Simulation summary

compound, symmetry, case, method, remark, result
BaAg2ZnSi, Imm2, -, HISS, -, volume 23.0 Å³/atom
TlBiCl6, "R-3m, rhombohedral", -, HSE06 hybrid DFT, -, density 3.721 g/cm³; mean distance to the nearest neighbour 2.660 Å; lattice constant a 7.069 Å; lattice constant c 19.37 Å; mean distance from the Tl site to its 12 nearest neighbours 3.960 Å
C4H3N3, "Pc, monoclinic", uniaxial strain ∥ [001]: +4.5%, HSE06+BSE, -, binding energy of the lowest direct exciton 2.313 eV; energy of the lowest bright exciton 3.780 eV; refractive index at 589 nm with excitons 1.852
NbAg2, "Immm, orthorhombic", -, r2SCAN meta-GGA, -, energy of formation 0.31 eV/atom
Ni2AuAl5, "P2, monoclinic", -, DFT (PBEsol), -, energy of formation -0.32 eV/atom
Sc4CSeS2, Imma, Imma order with 62% unlike pairs, BLYP, -, density of states within about 0.4 eV of the Fermi level 0.362 states/eV per atom
face-centered cubic Rn, -, initial space group R-3m, DFT-LDA, -, bulk modulus 7 GPa
Ni4P2O9, "Pnma, orthorhombic", -, MACE-MPA-0 (machine-learned potential), -, lowest optical phonon at the zone centre (negative if imaginary) 50.24 cm⁻¹
V3SbRh12, "Im-3m, cubic", -, mBEEF, -, density of states within about 0.4 eV of the Fermi level 0.633 states/eV per atom
Na2SnBrI3, "I4mm, tetragonal", -, DFT (PBEsol), -, hole mass (harmonic mean over directions) 0.114 m_e
chalcopyrite AuInSe2, -, -, PET-MAD-S 1.6+D3(BJ) (machine-learned potential), -, energy of formation -0.34 eV/atom
NiZn7, Fm-3m, -, SevenNet-0 (machine-learned potential), -, shear modulus (Hill average) 9.29 GPa; Young's modulus (Hill average) 27.03 GPa; elastic constant C11 117.5 GPa; elastic constant C12 90.65 GPa; elastic constant C44 7.22 GPa; Poisson's ratio (Hill average) 0.455
VPtS3Se, "P3m1, trigonal", in the ferromagnetic phase, r2SCAN meta-GGA, doubtful: it includes the strain energy of another functional's geometry, energy of formation -0.67 eV/atom
Ta3Ru4Cu, "Pmmm, orthorhombic", uniaxial strain ∥ [001]: -2%, DFT (PBEsol), -, "density of states within about 0.2 eV of the Fermi level 0.367 states/eV per atom; energy relative to the unstrained cell 3.714 meV/atom; uniaxial stress, positive in tension -4.118 GPa"
LaCoH5, "Immm, orthorhombic", -, DFT (PBEsol), -, volume 8.5 Å³/atom
ReMoVSe5Te, "Cm, monoclinic", strained +3.6% in shear between [010] and [100], PET-OMat-S+D3(BJ) (machine-learned potential), -, energy relative to the unstrained cell 2.385 meV/atom; shear stress 1.054 GPa
ordered YGa2Sc0.5Al0.5N4, "Amm2, orthorhombic", -, HSE06+BSE, -, reflectance at 589 nm 19.88 %; refractive index at 589 nm 2.609
C4H10F4GeS2, "P21/c, monoclinic", at 6 gigapascals, SevenNet-0+D3(BJ) (machine-learned potential), without LO-TO splitting, top optical phonon 3200 cm-1
LiHf2N3, P-3m1, -, BEEF-vdW, -, elastic constant C13 36.96 GPa; elastic constant C33 202.8 GPa; elastic constant C44 45.42 GPa; Poisson's ratio (Hill average) 0.252; longitudinal speed of sound in a polycrystal 5.159 km/s; transverse speed of sound in a polycrystal 2.972 km/s
SnGeN2, R-3m, -, PET-OMat-S (machine-learned potential), -, shear modulus (Hill average) 104.7 GPa; Young's modulus (Hill average) 246.3 GPa; elastic constant C11 223.9 GPa; elastic constant C12 64.04 GPa; elastic constant C13 41.84 GPa; elastic constant C33 433.0 GPa
Na3CrH6, C2/m, -, GAM, -, volume 12.1 Å³/atom
MgIrRuFeC, "Pmmm, orthorhombic", -, r2SCAN meta-GGA, not the ground state, density of states within about 0.2 eV of the Fermi level 0.491 states/eV per atom; spin polarisation near the Fermi level -61.25 %; shear modulus (Hill average) 86.77 GPa; Young's modulus (Hill average) 228.7 GPa; largest spin moment on one atom 2.706 μB; Poisson's ratio (Hill average) 0.318
Zr6PdGa, Pm-3, -, MACE-MPA-0 (machine-learned potential), -, longitudinal speed of sound in a polycrystal 4.650 km/s; transverse speed of sound in a polycrystal 2.376 km/s; elastic Debye temperature 289.7 K
Pb4HgS5, I4/mmm, -, PET-MAD-S 1.6 (machine-learned potential), -, energy of formation -0.57 eV/atom